compound  case  theory  remark  result
a free-standing (111) film of 5 cation layers cut from polar orthorhombic (Pca21) Hf0.5Zr0.5O2  polar axis c, Hf and Zr in alternate planes, with 2 H2O taken up on each face per 45 Å² cell  r²SCAN+rVV10  not checked against measurements  mean bond length ⟨d⟩ between OH and its 2 cation neighbours on the face with positive bound charge 2.13 Å; mean q$_{Bader}$ of OH bound to 2 cations (P+ surface) -0.69 e
free-standing (001) slab of polar orthorhombic (Pca21) HfO$_2$ with 4 cation layers  P ∥ c, 2 H$_2$O(ads) per face and 1 H⁺ transferred (+ face → − face) per 26 Å² cell  r²SCAN+rVV10  not checked against measurements  average M–OH distance for OH bridging 2 metal centers on the P− side 2.18 Å; mean Bader charge on OH bonded to 2 cations at the negative polar face -0.68 e; average length of the bond from H$_2$O to its 1 coordinating metal ion at the negative polar termination 2.24 Å; average net Bader charge of 1-fold cation-coordinated H$_2$O at the negative polar surface -0.02 e